DFT results

Q: What does PET-OMat-S (machine-learned potential) give for Sr2LuInTe4 (P2/m) (remark: without LO-TO splitting)?
A: The highest phonon wavenumber at q = 0 (without LO–TO splitting) is 143 cm-1.

Task: estimate the HSE12 result for SrCuZnGe2 (I-4m2).
Answer: bulk modulus B0 69 GPa

Task: estimate the r2SCAN+D3(BJ) result for PdAgBr6 (C2/m).
Answer: lattice parameter a 6.571 Å, b lattice parameter 10.74 Å, c-axis lattice parameter 6.691 Å, mass density 5.058 g/cm³, average nearest-neighbor distance 2.512 Å and lattice parameter β (conventional cell) 105.4 degrees

Task: estimate the N12 result for Sr3Sc2Cu2O5Se2 (I4/mmm) (remark: doubtful: it includes the strain energy of another functional's geometry).
Answer: ΔHf -2.3 eV per atom